With r²SCAN shifted to the HSE06 gap, we obtain for CaF4Gd2S2 (space group I4/mmm) a long-wavelength refractive index of 2.13, an electronic dielectric constant of 4.52, a refractive index at 589 nm of 2.21, a long-wavelength birefringence of 0.144, a birefringence at a wavelength of 589 nm of 0.184 and a direct absorption onset at α = 1 μm⁻¹ of 3.19 eV. Calculations on CrHfO6Ti (space group P4_2nm) with r²SCAN+U shifted to the HSE06 gap yield a long-wavelength refractive index of 2.51, an electronic dielectric constant of 6.30, a refractive index at 589 nm of 3.01, a long-wavelength birefringence of 0.058, a birefringence at a wavelength of 589 nm of 0.330 and a direct absorption onset at α = 1 μm⁻¹ of 1.77 eV. Calculations on AgBa3BiO6 (space group R-3c) with r²SCAN shifted to the HSE06 gap yield a long-wavelength refractive index of 2.04, an electronic dielectric constant of 4.16, a refractive index at 589 nm of 2.10, a long-wavelength birefringence of 0.051, a birefringence at a wavelength of 589 nm of 0.060 and a Vd of 21. Calculations on C34H18O20Sr5 (space group P-1) with r²SCAN+rVV10 shifted to the HSE06 gap yield a long-wavelength refractive index of 1.75, an electronic dielectric constant of 3.06, a refractive index at 589 nm of 1.79, a long-wavelength birefringence of 0.194, a birefringence at a wavelength of 589 nm of 0.221 and a Vd of 26. With r²SCAN shifted to the HSE06 gap, we obtain for C3Ho2O9 (space group I2_13) (remark: 4f levels left out) a long-wavelength refractive index of 1.63, an electronic dielectric constant of 2.66, a refractive index at 589 nm of 1.64, a Vd of 61, a direct absorption onset at α = 1 μm⁻¹ of 7.90 eV and a computed onset energy in excess of the band gap Eg of 0.09 eV. Calculations on C13H11BrO2 (space group P2_1) with r²SCAN+rVV10 shifted to the HSE06 gap yield a long-wavelength refractive index of 1.86, an electronic dielectric constant of 3.47, a refractive index at 589 nm of 1.97, a long-wavelength birefringence of 0.545, a birefringence at a wavelength of 589 nm of 0.742 and a direct absorption onset at α = 1 μm⁻¹ of 2.98 eV. Calculations on KAgRe2O8 (space group C2/m) with r²SCAN shifted to the HSE06 gap yield a long-wavelength refractive index of 1.92, an electronic dielectric constant of 3.68, a refractive index at 589 nm of 1.97, a long-wavelength birefringence of 0.083, a birefringence at a wavelength of 589 nm of 0.099 and a Vd of 26. With r²SCAN shifted to the HSE06 gap + SOC, we obtain for orthorhombic BaI2 a long-wavelength refractive index of 2.04, an electronic dielectric constant of 4.18, a refractive index at 589 nm of 2.11, a long-wavelength birefringence of 0.012, a birefringence at a wavelength of 589 nm of 0.013 and a Vd of 22.